Compound & Symmetry & Theory & Result \\
\hline
Ba$_{5}$TeS$_{4}$ & C2/m, monoclinic & r2SCAN+rVV10 & barium phonon band centre 87 1/cm; tellurium phonon band centre 94 1/cm; sulfur phonon band centre 170 1/cm \\
TlGe3TaO9 & P-6c2 & DFT (r2SCAN) & thallium phonon band centre 35 1/cm; germanium phonon band centre 303 1/cm; tantalum phonon band centre 177 1/cm; oxygen phonon band centre 467 1/cm \\